a-InGaZnO₄ (cooling rate 270 K/ps), Ga atom (bonded to 4 O; to 5 O without the defect; 2.36 Å from the defect) at an O vacancy (charge 0; the missing O was bonded to 2 In and 1 Ga; nearest metals In at 1.7 Å, In at 2.1 Å, Ga at 2.4 Å, Ga at 3.1 Å and Ga at 3.4 Å) by HSE06 on r²SCAN geometries (remark: such values missed their lab check; a learned potential made the glass; the structure isn't a minimum in HSE06) => quadrupole interaction constant C_Q of the ⁷¹Ga nucleus -20.0 MHz